compound	symmetry	case	theory	result
orthorhombic W₂CuAl₅	Cmmm, no. 65	Cr substitutional on W (next to 12 Al), doped with 25% chromium and biaxially strained by +1.6% in the (110) plane	DFT-PBE	near-Fermi-level density of states (DOS, window half-width ≈ 0.4 eV) 0.277 states/eV per atom; spin polarization near the Fermi level 14.45 %; total spin moment m_s of the cell 0.182 μ_B; maximum local spin moment 0.305 μ_B
GaAl2N3	Cm	neutral Al vacancy (site 4 of 4), 36-atom cell	DFT-PBEsol	average displacement of first-nearest-neighbor atoms away from the defect site 0.203 Å; maximum atomic displacement in the host lattice 0.221 Å
TiTaSi4	F222	neutral Ti vacancy, 36-atom cell	DFT-PBEsol	near-Fermi-level density of states (DOS, window half-width ≈ 0.4 eV) 0.307 states/eV per atom
tetragonal LiO₄I	I4₁/a, no. 88	two-dimensional (2D) nanosheet, 2L	PBE+D3(BJ)	E_vac − E_VBM 8.4 eV